Computed values

(10-1) ordered CsRb₁.₅K₀.₅TaO₄ surface (space group P1, triclinic) by r2SCAN meta-GGA → surface energy 0.3 J/m²
Ti3C2Se (space group P63/mmc) by r2SCAN meta-GGA → volume 12 Å³ per atom
Lu₃Sc₂Al₃O₁₂ (space group Ia-3d, cubic) by r2SCAN meta-GGA → formation energy -3.7 eV per atom
(210) Fe₂Pd surface (space group Fd-3m, cubic) by r2SCAN meta-GGA → work function 4.2 eV
MgNi₂O₄ (space group P2/m, monoclinic) by r2SCAN+U → formation energy -1.6 eV per atom
K₂Pt₂Ge (space group C222₁, orthorhombic) by r2SCAN meta-GGA → net magnetic moment 0.0 μB per atom
GdLu3O6 (space group R3) by r2SCAN, under hydrostatic pressure → bulk modulus under hydrostatic pressure 153 GPa
alpha-GeTe (space group R3m) by r2SCAN's bands fitted to HSE06's (with spin-orbit coupling) → band gap of the bands used, in HSE06 with spin-orbit coupling 0.61 eV
CuGa₃P₂S₂ (space group Pm, monoclinic) by r2SCAN meta-GGA → bulk modulus 83 GPa
LiLaMg₂ (space group P4/nmm, tetragonal) by isotropic Eliashberg theory in r2SCAN → superconducting temperature by isotropic Eliashberg theory in r2SCAN 0.0 K
CaIn₂GeN₄ (space group I-42m, tetragonal) by r2SCAN meta-GGA → calculated band gap 1.1 eV
NaY₂Mg₂AsS₄ (space group C2/m, monoclinic) by r2SCAN meta-GGA → density 3.54 g/cm³, energy above competing phases 80 meV/atom, cohesive energy 4.56 eV/atom